Computed values

gaseous Li(acnac), acnac: 4-methylamino-3-penten-2-onato / PBE0-D3(BJ) / r(Li-N) between the central atom and the ligand 1.873 Å / r(Li-O) between the central atom and the ligand 1.746 Å / intrinsic atomic orbital charge on the central Li 0.86 e / Bader charge of the central Li atom 0.90 e